At the r²SCAN on r²SCAN+rVV10 geometries level, an In atom (bonded to 3 C, and to O of the surface) of intact adsorbed InMe3 on bare monoclinic HfO2(001) (coverage 0.95 per nm²) (remark: the surface is metastable, as it has a lower form) shows a Bader atomic charge q(In) in the electronic ground state of 1.34 e, a Bader charge of In with the core hole (hole charge included) of 1.73 e and a Bader electron gain ΔN of the adsorbate in response to core ionization (overestimates the transferred charge) of 0.19.

According to DFT (r2SCAN), an In<sub>Au</sub> center in Al<sub>2</sub>Au (Fm-3m, #225) has a Bader charge on In of -2.20 e, a magnetic moment on the In atom of 0 Bohr magnetons, a relaxation volume of 9.2 Å3 and a nearest In–Al separation of 2.75 Å.